Compound  Space group  Theory  Average distance from the Ga site to its 4 nearest neighbors [Å]
monoclinic GaSbSeTe<sub>2</sub>  C2  DFT-PBEsol  2.683